Simulation summary

Formula; Space group; Case; Method; Remark; Result
LaAg8Te6 (lanthanum silver telluride); R-3; -; mBEEF; -; density of states N(E) averaged over approximately EF ± 0.4 eV 0.402 states/eV per atom
MnFe14Zn; Cmmm; -; r2SCAN; -; "density of states N(E) averaged over approximately EF ± 0.4 eV 0.749 states/eV per atom; spin polarization ratio near the Fermi energy -55.55 %; largest single-site spin moment (m_max) 3.278 Bohr magnetons"
α-molybdenum diboride; P6/mmm; nitrogen on the boron site, 1 in 16; r2SCAN; -; density of states N(E) averaged over approximately EF ± 0.4 eV 0.351 states/eV per atom
Hf2Se3Te; P3m1; phosphorus on the tellurium site (site 1 of 2), 1 in 8; rVV10; -; density of states N(E) averaged over approximately EF ± 0.4 eV 0.186 states/eV per atom
Hf2MoPtSi2 (hafnium molybdenum platinum silicide); Pmn2_1; zirconium on the hafnium site (9-fold site), 1 in 8; OFR2; -; density of states N(E) averaged over approximately EF ± 0.4 eV 0.547 states/eV per atom
Ru-Co compound Ru5Co; P-3m1; copper on the cobalt site, 25% Cu; WC; -; "density of states N(E) averaged over approximately EF ± 0.4 eV 0.894 states/eV per atom; spin polarization ratio near the Fermi energy -2.77 %; largest single-site spin moment (m_max) 1.298 Bohr magnetons"
Zr-Ti-Ni compound Zr2TiNi9; P4/mmm; -; BLYP; doubtful: the average over energy may be far from the value at the Fermi level itself, and can even change the other way; density of states N(E) averaged over approximately EF ± 0.4 eV 0.967 states/eV per atom
HgSnSe (mercury tin selenide); Cmme; -; TM; -; density of states N(E) averaged over approximately EF ± 0.4 eV 0.172 states/eV per atom
W4GeSi7; P4mm; As substituting for Si (site 4 of 5), 1 in 28; HSE06; -; density of states N(E) averaged over approximately EF ± 0.4 eV 0.095 states/eV per atom
ZrTi2SnSe8 (zirconium titanium tin selenide); C2/m; -; HSE12s; -; density of states N(E) averaged over approximately EF ± 0.4 eV 0.110 states/eV per atom
Y-Au compound YAu2; I4/mmm; zinc on the gold site, 1 in 18; r2SCAN+D3(BJ)+SOC; -; density of states N(E) averaged over approximately EF ± 0.4 eV 0.348 states/eV per atom
tantalum digermanide; P3_212; bismuth on the germanium site, 1 in 18; mBEEF; -; density of states N(E) averaged over approximately EF ± 0.4 eV 0.328 states/eV per atom